Compound  Space group  Case  Theory  Remark  Net spin moment of the cell [μB]  Largest spin moment on one atom [μB]
trigonal ordered Cd0.5Zn0.5Te  P3m1, no. 156  Bi_Cd defect, substitution level 1/9  GGA-PBEsol  doubtful  0.498  0.100
trigonal AlAsIn2P2  P3m1, no. 156  Zn_Al defect, at a (0001) biaxial strain of +1.5% (ordered structure's axes), site fraction 1/4  B3LYP  doubtful  0.497  0.039